Computed values

* tetragonal Hf<sub>2</sub>InPd<sub>2</sub> (space group P4/mbm): r2SCAN + SOC (remark: not checked against measurements; the lattice has imaginary phonons at 295 K in one or more functionals) combined area of the spin-up and spin-down Fermi surfaces 18.3 Å⁻², average carrier speed at the Fermi level 5.18 ×10⁵ m/s, N(E<sub>F</sub>) 0.483 states/(eV atom)
* NbIr (space group P4/mmm): LAK (remark: not checked against measurements; the lattice has imaginary phonons at 295 K in one or more functionals) combined area of the spin-up and spin-down Fermi surfaces 51.2 Å⁻², average carrier speed at the Fermi level 7.50 ×10⁵ m/s, N(E<sub>F</sub>) 0.744 states/(eV atom)
* hexagonal Al<sub>3</sub>Ir (space group P6<sub>3</sub>/mmc): LAK (remark: not checked against measurements; the lattice has imaginary phonons at 295 K in one or more functionals) combined area of the spin-up and spin-down Fermi surfaces 11.1 Å⁻², average carrier speed at the Fermi level 6.66 ×10⁵ m/s, N(E<sub>F</sub>) 0.225 states/(eV atom)
* orthorhombic RuSb (space group Pnma): DFT-PBEsol (remark: not checked against measurements) combined area of the spin-up and spin-down Fermi surfaces 25.9 Å⁻², average carrier speed at the Fermi level 3.22 ×10⁵ m/s, N(E<sub>F</sub>) 1.19 states/(eV atom)
* gamma-CuTi: DFT-HSE06 (remark: not checked against measurements) combined area of the spin-up and spin-down Fermi surfaces 24.4 Å⁻², average carrier speed at the Fermi level 5.36 ×10⁵ m/s, N(E<sub>F</sub>) 0.423 states/(eV atom)
* B2 ScAl (space group Pm-3m): LAK (remark: not checked against measurements) combined area of the spin-up and spin-down Fermi surfaces 15.2 Å⁻², average carrier speed at the Fermi level 5.64 ×10⁵ m/s, N(E<sub>F</sub>) 0.331 states/(eV atom)
* rock-salt AsSn: DFT-PBEsol (remark: not checked against measurements) combined area of the spin-up and spin-down Fermi surfaces 32.8 Å⁻², average carrier speed at the Fermi level 15.0 ×10⁵ m/s, N(E<sub>F</sub>) 0.318 states/(eV atom)
* L12 Rh<sub>3</sub>V: r2SCAN + SOC (remark: not checked against measurements) combined area of the spin-up and spin-down Fermi surfaces 32.7 Å⁻², average carrier speed at the Fermi level 6.00 ×10⁵ m/s, N(E<sub>F</sub>) 0.516 states/(eV atom)
* CrB-type BNi: r2SCAN + SOC (remark: not checked against measurements) combined area of the spin-up and spin-down Fermi surfaces 27.9 Å⁻², average carrier speed at the Fermi level 5.70 ×10⁵ m/s, N(E<sub>F</sub>) 0.258 states/(eV atom)
* CuAu-type InMg: TASK (remark: not checked against measurements) combined area of the spin-up and spin-down Fermi surfaces 33.0 Å⁻², average carrier speed at the Fermi level 16.0 ×10⁵ m/s, N(E<sub>F</sub>) 0.312 states/(eV atom)
* theta-TaN (space group P-6m2): DFT-PBEsol (remark: not checked against measurements) combined area of the spin-up and spin-down Fermi surfaces 1.70 Å⁻², average carrier speed at the Fermi level 4.36 ×10⁵ m/s, N(E<sub>F</sub>) 0.0345 states/(eV atom)
* Re3B (space group Cmcm): DFT-r2SCAN (remark: not checked against measurements; the lattice has imaginary phonons at 295 K in one or more functionals) combined area of the spin-up and spin-down Fermi surfaces 32.8 Å⁻², average carrier speed at the Fermi level 5.16 ×10⁵ m/s, N(E<sub>F</sub>) 0.557 states/(eV atom)
* Mo2N (space group I41/amd): TASK (remark: not checked against measurements; the lattice has imaginary phonons at 295 K in one or more functionals) combined area of the spin-up and spin-down Fermi surfaces 37.0 Å⁻², average carrier speed at the Fermi level 4.87 ×10⁵ m/s, N(E<sub>F</sub>) 0.626 states/(eV atom)
* YAu2 (space group I4/mmm): DFT-PBEsol (remark: not checked against measurements) combined area of the spin-up and spin-down Fermi surfaces 19.7 Å⁻², average carrier speed at the Fermi level 7.50 ×10⁵ m/s, N(E<sub>F</sub>) 0.363 states/(eV atom)
* hexagonal Os (space group P6<sub>3</sub>/mmc): TASK (remark: not checked against measurements) combined area of the spin-up and spin-down Fermi surfaces 55.2 Å⁻², average carrier speed at the Fermi level 8.88 ×10⁵ m/s, N(E<sub>F</sub>) 0.552 states/(eV atom)
* Heusler Ag<sub>2</sub>InLi: TASK (remark: not checked against measurements) combined area of the spin-up and spin-down Fermi surfaces 31.9 Å⁻², average carrier speed at the Fermi level 14.4 ×10⁵ m/s, N(E<sub>F</sub>) 0.250 states/(eV atom)